First-principles data

At the r²SCAN with HSE06 band edges level, O-site N in WCa3O6 (R-3) (site (0.03, 0.18, 0.9), multiplicity 18, Wyckoff letter f) shows a unpaired electrons (charge +3) of 0.00, a unpaired electrons (charge +2) of 1, a unpaired electrons (charge +1) of 0.00, a unpaired electrons (charge 0) of 1 and a unpaired electrons (charge -1) of 0.00.
According to r²SCAN with HSE06 band edges, Sb-site Ni in BiSb3O9 (P2_1/m) (Wyck. 4f, x/a = 0.47, y/b = 0.01, z/c = 0.7) has a transition level above valence band (-2/-3) of 2.53 eV and a transition level below conduction band (-2/-3) of 1.15 eV.
At the r²SCAN+rVV10 level, a C18H12Lu2O14(110) slab (P-1) (terminated by a half layer of H2O2 over H, a half layer of H2O2 and 2 C, from the bulk band edges) shows an electron affinity of 3.70 eV.
At the r²SCAN with HSE06 band edges level, O-site F in SmSeO3Cl (Pnma) (on the 4c site with fractional coordinates (0.25, 0.25, 0.81)) (remark: further charges may be stable) shows a unpaired electrons (charge +1) of 0.00, a unpaired electrons (charge 0) of 1 and a unpaired electrons (charge -1) of 0.00.
According to r2SCAN, a Zn3CuZr2(001) slab (Pmm2) (terminated by a half layer of Zn over Zr and Zn) has a work function of 4.50 eV.
At the r2SCAN level, B and P on each other's sites in B6P (R-3m) (charge: 0) shows an energy to exchange two nearby atoms of 2.51 eV.
At the HSE06 level, a defect pair of Si-site P and Hf-site Y in hafnon (HfSiO4) shows a metastable transition level above valence band (0/-1) of 6.91 eV, a metastable transition level below conduction band (0/-1) of 0.33 eV, a metastable transition level above valence band (-1/-2) of 5.03 eV and a metastable transition level below conduction band (-1/-2) of 2.21 eV.
According to HSE06, Al on Zr's site next to Mg on Zr's site in monoclinic ZrO2 (P21/c) (remark: the host may rearrange around Al_Zr–Mg_Zr(0)) has a net spin moment (charge 0) of 1 μB.